First-principles data

LaRhGa2Al4 in P4/mmm / r²SCAN / modulus of rigidity (G): 63.2 GPa / modulus of elasticity in tension: 156 GPa / Poisson's ratio ν: 0.24 / volumetric mass density: 5.44 g/cm³ / hydrostatic bulk modulus: 98.7 GPa / universal anisotropy index (5G_V/G_R + K_V/K_R − 6): 0.04
intermetallic TiFe₃Al₂ in P4/mmm, #123 / r²SCAN / average volume per atom: 12.3 A^3/atom